compound, symmetry, theory, birefringence, refractive index, measured
AgC4N3, P-1, "r2SCAN, of the electrons alone", 0.477, 1.844, -
SrP2O6, P21/c, "r2SCAN, of the electrons alone, at long wavelengths", 0.036, 1.576, "SrP2O6 (amorphous): refractive index = 1.5591 (at 546.06 nm, melt-quenched glass)"
ordered TlIn0.5Ga0.5Te2, I-42m, "r2SCAN, of the electrons alone", 0.171, 3.382, -
Pb3I2Cl4, R-3m, "r2SCAN, of the electrons alone, at long wavelengths", 0.160, 2.182, -